{"compound": "the reaction SiFCH3* → CH3* + SiF* on Si-terminated tetragonal MoSi2(112)", "method": "rev-vdW-DF2", "remark": "this method missed its lab check", "barrier height from the adsorbed reactant to the transition state [eV]": 1.15}